{"compound": "intermetallic TiCoAl5", "space_group": "P4/mmm", "system": "neutral titanium monovacancy (V_Ti), 28-site supercell, all Δμ = 0 relative to the elemental phases", "method": "MACE-MPA-0 (machine-learned potential)", "defect formation energy [eV]": 1.86}
{"compound": "IrRh7", "space_group": "Fm-3m", "system": "neutral Rh vacancy (next to 2 Ir and 10 Rh), 32-atom cell, Rh-rich", "method": "r2SCAN+D3(BJ)", "defect formation energy [eV]": 2.07}
{"compound": "intermetallic SrAg4In8", "space_group": "C2/m", "system": "neutral indium-on-silver antisite defect (In_Ag), 26-site supercell, all Δμ = 0 relative to the elemental phases", "method": "HSE", "remark": "doubtful: it includes the strain energy of another functional's geometry", "defect formation energy [eV]": 0.65}
{"compound": "HfCo6As4 (hafnium cobalt arsenide)", "space_group": "P-6m2", "system": "neutral arsenic monovacancy (V_As) (9-fold site), 33-site supercell, all Δμ = 0 relative to the elemental phases", "method": "GGA-PBEsol", "defect formation energy [eV]": 3.32}
{"compound": "TiRuRhZn", "space_group": "P4mm", "system": "neutral Ti-on-Ru antisite, 32-atom cell, from the pure elements", "method": "r2SCAN+D3(BJ)", "defect formation energy [eV]": 0.36}
{"compound": "S3 Se5 Ta1 W3", "space_group": "Cm", "system": "neutral tantalum interstitial (Ta_i), 24-site supercell, all Δμ = 0 relative to the elemental phases", "method": "HSE", "remark": "doubtful: it includes the strain energy of another functional's geometry", "defect formation energy [eV]": 1.58}
{"compound": "As1 S1 U1", "space_group": "I4/mmm", "system": "neutral arsenic monovacancy (V_As), 30-site supercell, all Δμ = 0 relative to the elemental phases", "method": "rVV10", "remark": "doubtful: it includes the strain energy of another functional's geometry", "defect formation energy [eV]": 0.68}
{"compound": "Cd5SSeTe3", "space_group": "Cm", "system": "neutral S-on-Te antisite (site 1 of 3), 30-atom cell, from the pure elements", "method": "MS1", "remark": "doubtful: it includes the strain energy of another functional's geometry", "defect formation energy [eV]": -0.34}
{"compound": "intermetallic Ti4Al5", "space_group": "I4/mmm", "system": "neutral helium interstitial (He_i), 27-atom simulation cell, Al-rich chemical potentials", "method": "r2SCAN+rVV10", "defect formation energy [eV]": 2.40}
{"compound": "intermetallic Pt2Pd3", "space_group": "I4/mmm", "system": "neutral palladium monovacancy (V_Pd) (next to 4 Pd and 8 Pt), 25-atom simulation cell, Pd-rich chemical potentials", "method": "r2SCAN+SOC", "remark": "doubtful: it includes the strain energy of another functional's geometry", "defect formation energy [eV]": 1.11}
{"compound": "LiRaFeF6 (lithium radium iron fluoride)", "space_group": "P312", "system": "neutral fluorine monovacancy (V_F), 27-site supercell, all Δμ = 0 relative to the elemental phases", "method": "r²SCAN", "defect formation energy [eV]": 4.26}
{"compound": "ZrGaSe", "space_group": "P4/nmm", "system": "neutral Se-on-Ga antisite, 24-atom cell, from the pure elements", "method": "HSE", "remark": "doubtful: it includes the strain energy of another functional's geometry", "defect formation energy [eV]": -1.45}
{"compound": "Ga1 In5 Se5 Te1", "system": "neutral indium monovacancy (V_In) (site 3 of 5) in a sheet, 36-site supercell, all Δμ = 0 relative to the elemental phases", "method": "BEEF-vdW", "remark": "doubtful: it includes the strain energy of another functional's geometry", "defect formation energy [eV]": 2.30}
{"compound": "intermetallic Ti3Pd2Al2", "space_group": "R-3m", "system": "neutral aluminum monovacancy (V_Al), 28-site supercell, all Δμ = 0 relative to the elemental phases", "method": "r2SCAN+D3(BJ)", "remark": "doubtful: it includes the strain energy of another functional's geometry", "defect formation energy [eV]": 3.60}
{"compound": "skutterudite LaPt4Ge12", "system": "neutral carbon interstitial (C_i), 34-site supercell, all Δμ = 0 relative to the elemental phases", "method": "rev-vdW-DF2", "remark": "doubtful: it includes the strain energy of another functional's geometry", "defect formation energy [eV]": 2.94}
{"compound": "B1 C3 Hf4", "space_group": "Pm-3m", "system": "neutral carbon interstitial (C_i), 32-site supercell, all Δμ = 0 relative to the elemental phases", "method": "r²SCAN", "defect formation energy [eV]": 0.60}
{"compound": "Ag2 Li1 S4 Sb1", "space_group": "I-4", "system": "neutral sulfur monovacancy (V_S), 32-site supercell, all Δμ = 0 relative to the elemental phases", "method": "r²SCAN", "defect formation energy [eV]": 0.73}
{"compound": "Y5C", "space_group": "R-3m", "system": "neutral C interstitial, 24-atom cell, Y-rich", "method": "GGA-PBEsol", "defect formation energy [eV]": 0.32}
{"compound": "intermetallic CrRh8", "space_group": "I4/mmm", "system": "neutral chromium-on-rhodium antisite defect (Cr_Rh) (next to 2 Cr and 10 Rh), 27-atom simulation cell, Rh-rich chemical potentials", "method": "HSE", "remark": "doubtful: it includes the strain energy of another functional's geometry", "defect formation energy [eV]": -4.77}
{"compound": "Pd6S (palladium sulfide)", "space_group": "P-31c", "system": "neutral palladium interstitial (Pd_i), 42-atom simulation cell, Pd-rich chemical potentials", "method": "r²SCAN", "defect formation energy [eV]": 2.83}
{"compound": "LaNiRuGe2 (lanthanum nickel ruthenium germanide)", "space_group": "I-4m2", "system": "neutral nickel-on-ruthenium antisite defect (Ni_Ru), 25-site supercell, all Δμ = 0 relative to the elemental phases", "method": "r²SCAN", "defect formation energy [eV]": 0.02}
{"compound": "intermetallic BaPt3", "space_group": "C2/m", "system": "neutral platinum monovacancy (V_Pt) (site 3 of 3), 36-atom simulation cell, Pt-rich chemical potentials", "method": "GGA-PBEsol", "defect formation energy [eV]": 1.74}
{"compound": "Co6AlGe", "space_group": "P4/mmm", "system": "neutral Al-on-Ge antisite, 32-atom cell, from the pure elements", "method": "PET-OMat-S (machine-learned potential)", "defect formation energy [eV]": -0.76}
{"compound": "intermetallic TaRu3IrCo3", "space_group": "P-4m2", "system": "neutral tantalum-on-cobalt antisite defect (Ta_Co) (next to 2 Co, 2 Ir, 6 Ru and 2 Ta), 32-site supercell, all Δμ = 0 relative to the elemental phases", "method": "GGA-PBEsol", "defect formation energy [eV]": -0.17}
{"compound": "HfNbNiSi2 (hafnium niobium nickel silicide)", "space_group": "C2/m", "system": "neutral hafnium interstitial (Hf_i), 30-site supercell, all Δμ = 0 relative to the elemental phases", "method": "r2SCAN+SOC", "remark": "doubtful: it includes the strain energy of another functional's geometry", "defect formation energy [eV]": 5.07}
{"compound": "AuInSb", "space_group": "F-43m", "system": "neutral In-on-Au antisite, 48-atom cell, from the pure elements", "method": "PET-OMat-S (machine-learned potential)", "defect formation energy [eV]": 0.46}
{"compound": "Zr2TiMo3N6 (zirconium titanium molybdenum nitride)", "space_group": "P312", "system": "neutral molybdenum monovacancy (V_Mo) (site 1 of 3), 36-site supercell, all Δμ = 0 relative to the elemental phases", "method": "r²SCAN", "defect formation energy [eV]": 1.29}
{"compound": "Zr2Ti3NbN6 (zirconium titanium niobium nitride)", "space_group": "P3m1", "system": "neutral titanium-on-niobium antisite defect (Ti_Nb), 48-site supercell, all Δμ = 0 relative to the elemental phases", "method": "GGA-PBEsol", "defect formation energy [eV]": -1.41}
{"compound": "BaTa5O8", "space_group": "P4/m", "system": "neutral O vacancy (site 2 of 2), 28-atom cell, from the pure elements", "method": "GGA-PBEsol", "defect formation energy [eV]": 5.85}
{"compound": "Cl2 F2 Pd1 Rb2", "space_group": "Pmm2", "system": "neutral chlorine monovacancy (V_Cl), 28-site supercell, all Δμ = 0 relative to the elemental phases", "method": "optPBE-vdW", "remark": "doubtful: it includes the strain energy of another functional's geometry", "defect formation energy [eV]": 2.55}
{"compound": "intermetallic Hf2Pt9Ga", "space_group": "P4/mmm", "system": "neutral hafnium monovacancy (V_Hf), 24-site supercell, all Δμ = 0 relative to the elemental phases", "method": "GGA-PBEsol", "defect formation energy [eV]": 5.64}
{"compound": "Hf1 O4 Si1", "space_group": "I41/amd", "system": "neutral silicon-on-hafnium antisite defect (Si_Hf), 36-site supercell, all Δμ = 0 relative to the elemental phases", "method": "GGA-PBEsol", "defect formation energy [eV]": 7.01}